Computed values

P3SSe2 (P-3m1) by DFT (PBE) (remark: doubtful) => average DOS within approximately ±0.2 eV of the Fermi level 0.510 states/eV per atom
ordered CoGe0.5Si2.5Pd (P4mm), same cell size and shape as Co2AgPd2Si5 by DFT (PBEsol) => average DOS within approximately ±0.2 eV of the Fermi level 0.612 states/eV per atom
CoCuSn (P6_3/mmc) by DFT (PBEsol) => average DOS within approximately ±0.2 eV of the Fermi level 0.694 states/eV per atom
CoMoSi2 (P4/mmm) by DFT (PBEsol) => average DOS within approximately ±0.2 eV of the Fermi level 0.755 states/eV per atom, Fermi-surface average of v_F 3.478 10⁵ m/s
VTiSi2 (Cmmm) by LAK => average DOS within approximately ±0.2 eV of the Fermi level 0.601 states/eV per atom, Fermi-surface average of v_F 3.581 10⁵ m/s
CGeSi3 (R3m), +3.6% biaxial strain parallel to (0001), zero out-of-plane strain by rev-vdW-DF2 => average DOS within approximately ±0.2 eV of the Fermi level 0.056 states/eV per atom, ΔE vs. the undeformed cell 28.39 meV/atom, average in-plane stress (tensile positive) 6.954 GPa
HfSnP2Br2 (Pm) by DFT (PBEsol) => average DOS within approximately ±0.2 eV of the Fermi level 0.314 states/eV per atom
B1 LuS by DFT (PBE) => average DOS within approximately ±0.2 eV of the Fermi level 0.404 states/eV per atom, Fermi-surface average of v_F 9.615 10⁵ m/s